Simulation summary

Formula & Symmetry & Method & Remark & Ratio of bulk to shear moduli (K/G) & vl [km s⁻¹] & Shear wave velocity [km s⁻¹] & Average sound velocity [km s⁻¹] & θD [K] & Minimum lattice thermal conductivity [W/(m·K)] \\
\hline
Ti4CuN2 & #63 & r2SCAN meta-GGA & metallic, and in good metals electrons carry most of the heat & 1.68 & 8.10 & 4.67 & 5.19 & 674 & 1.9 \\
Ca4GeN4 & #14 & r2SCAN meta-GGA & - & 1.70 & 6.83 & 3.92 & 4.36 & 522 & 1.3 \\
potarite (PdHg) & - & r2SCAN meta-GGA & metallic, and in good metals electrons carry most of the heat & 3.55 & 3.50 & 1.58 & 1.79 & 205 & 0.55 \\
Sc2NbCo2 & #71 & r2SCAN meta-GGA & metallic, and in good metals electrons carry most of the heat & 2.80 & 5.33 & 2.62 & 2.95 & 342 & 0.89 \\
Rh4Al & #87 & r2SCAN meta-GGA & metallic, and in good metals electrons carry most of the heat & 2.21 & 6.11 & 3.24 & 3.62 & 451 & 1.2 \\
Sr2ZnP & Amm2 & r2SCAN+rVV10 & metallic, and in good metals electrons carry most of the heat & 1.46 & 4.46 & 2.67 & 2.95 & 292 & 0.60 \\
V9O17 & P-1 & r2SCAN+U & - & 2.03 & 8.73 & 4.76 & 5.30 & 732 & 2.2 \\
Ni5RhCu2 & #71 & r2SCAN meta-GGA & metallic, and in good metals electrons carry most of the heat & 2.32 & 5.80 & 3.04 & 3.40 & 451 & 1.3 \\
Zr3Fe7B2 & R-3m & r2SCAN meta-GGA & metallic, and in good metals electrons carry most of the heat & 1.81 & 6.07 & 3.43 & 3.81 & 483 & 1.3 \\
κ-Hf9Mo4B & - & r2SCAN meta-GGA & metallic, and in good metals electrons carry most of the heat & 2.21 & 4.41 & 2.35 & 2.62 & 292 & 0.71 \\
IrAsP & #14 & r2SCAN meta-GGA & - & 1.48 & 5.96 & 3.56 & 3.94 & 461 & 1.1 \\
La8PdAl2 & #12 & r2SCAN meta-GGA & metallic, and in good metals electrons carry most of the heat & 2.67 & 3.03 & 1.51 & 1.70 & 161 & 0.34 \\
Y2GaS & #63 & r2SCAN meta-GGA & metallic, and in good metals electrons carry most of the heat & 1.54 & 5.51 & 3.25 & 3.60 & 379 & 0.84 \\
CaMn3N3 & #11 & r2SCAN meta-GGA & metallic, and in good metals electrons carry most of the heat & 1.35 & 6.34 & 3.87 & 4.27 & 563 & 1.5 \\
Sr6Al7O16 & #220 & r2SCAN meta-GGA & metallic, and in good metals electrons carry most of the heat & 2.00 & 6.99 & 3.83 & 4.27 & 502 & 1.3 \\
Pd2Cu4Au3 & #12 & r2SCAN meta-GGA & metallic, and in good metals electrons carry most of the heat & 4.66 & 3.94 & 1.61 & 1.82 & 223 & 0.67 \\
Ag3BiSb2S6 & #2 & r2SCAN meta-GGA & - & 2.61 & 3.21 & 1.61 & 1.81 & 189 & 0.44 \\
La6Al2GeS14 & #143 & r2SCAN meta-GGA & - & 1.96 & 4.89 & 2.69 & 3.00 & 311 & 0.69 \\
Sr4Rh3C5 & #12 & r2SCAN meta-GGA & metallic, and in good metals electrons carry most of the heat & 2.75 & 4.67 & 2.31 & 2.60 & 290 & 0.73 \\
Sr2PdPt3Zn4 & #115 & r2SCAN meta-GGA & metallic, and in good metals electrons carry most of the heat & 3.47 & 3.72 & 1.69 & 1.91 & 212 & 0.55 \\
SrMgAg2 & #194 & r2SCAN meta-GGA & metallic, and in good metals electrons carry most of the heat & 2.03 & 3.35 & 1.83 & 2.04 & 205 & 0.44 \\
CsCo2S2 & I4/mmm & r2SCAN meta-GGA & metallic, and in good metals electrons carry most of the heat & 1.63 & 4.22 & 2.45 & 2.72 & 295 & 0.67 \\
ZrPd3Au4 & Immm & r2SCAN meta-GGA & metallic, and in good metals electrons carry most of the heat & 3.34 & 3.93 & 1.82 & 2.05 & 238 & 0.64 \\
Cs2Mg(H2P2O7)2·2H2O & #2 & r2SCAN meta-GGA & - & 1.93 & 3.79 & 2.10 & 2.34 & 300 & 0.82 \\